Calculated properties

clean (110)-oriented InAs surface, surface In atom (bonded to 3 As, and to C of the adsorbate; 0.1 Å below the adsorbate-free surface's top heavy atom) beside the adsorbed product of the step InMe3 → InMe2* + Me*, adsorbed at a surface density of 0.64 × 10¹⁴ per cm²; PBEsol ΔSCF on r2SCAN+rVV10 geometries (remark: its lab check passed, but had no case like this; its calibration, in a metal, may not carry over; the product may have lower forms); In 3d5/2 binding energy (referenced to the vacuum level of the adsorbate-free surface, calibrated to one measured line): 448.62 eV
one Cd atom on free-standing monolayer 1T-HfS2 with one S vacancy in the upper face, where it lands from above, in a periodic sheet of 47 atoms; r2SCAN+rVV10; highest occupied molecular orbital (HOMO) energy with respect to the vacuum on the atom's side of the sheet: -4.80 eV; LUMO energy relative to the vacuum level on the atom's side: -4.71 eV
gaseous InMe3(NHMe2), name: (dimethylamine)trimethylindium; binary-encounter-Bethe (BEB) theory on G0W0 levels//ωB97X-D3(BJ) (remark: this method missed its lab check); maximum total electron ionization cross section σ_max: 23.9 Å²
wurtzite GaN, substitutional Mn on the Ga site complexed with a Li interstitial defect, ground-state structure at each charge state q; HSE06 (remark: the pair may not be bound; not checked against measurements); trace of the relaxation volume tensor for q = +2, E_F at the VBM: 5.4 Å^3; V_rel (q = +2, E_F = CBM): 17.6 Å^3; dE_f/dε_∥ ((001) biaxial strain, tension positive, charge state +2, E_F = E_VBM): -184 meV/%; minimum ∂E_form/∂ε over orientations, uniaxial tension along [100] with lateral relaxation, charge state +2, Fermi level at E_v: -78 meV/%; formation energy change per unit tensile strain under [100] uniaxial stress, highest value over orientations, q = +2, E_F at the valence band maximum: -32 meV/%
perovskite BaTiO3 supercell of 8 formula units with 1 Ti replaced by W and 1 Ba removed, lowest-energy configuration found, zero stress, space group R3m, pseudocubic axes with a ≤ b ≤ c; r2SCAN+rVV10 (remark: not checked against measurements); lattice parameter a: 3.992 Å; b-axis length: 3.992 Å; c-axis length: 3.992 Å; formula-unit volume: 63.63 Å^3; average bond angle at anions shared by neighboring octahedra: 172.8 degrees; maximum deviation of the cell angles from 90°: 0.1 degrees
initially bare Au(111), after adsorbing 13.7 O per nm², removal of one surface atom as Au(g), 0.87 nm² cell; RPBE//r2SCAN+rVV10 (remark: not checked against measurements; a rebuilt layer, which a real surface needn't reach; an upper bound); E_removal (easiest site found, any ligands from the surface): 2.74 eV
atomic H adsorbed on Si-terminated tetragonal WSi2(112) precovered with 14.5 O per nm², 1.24 nm² cell; optB88-vdW//rev-vdW-DF2 (remark: the same calculation in rev-vdW-DF2 missed its lab check on clean surfaces; the surface itself rearranges; the layer rearranges into a lower form than its reference; may include a further rebuilding of the surface); formation energy relative to H2(g): -0.36 eV; adsorption energy difference from the bare surface (positive if weaker): 0.22 eV
perovskite CaTiO3 with 1 K for Ca and 1 Nb for Ti per 8 formula units, one SQS realization, zero-stress geometry, s.g. P1, a ≤ b ≤ c in pseudocubic notation; PBEsol (remark: not checked against measurements); lattice parameter a: 3.823 Å; b-axis length: 3.828 Å; c-axis length: 3.842 Å; formula-unit volume: 56.24 Å^3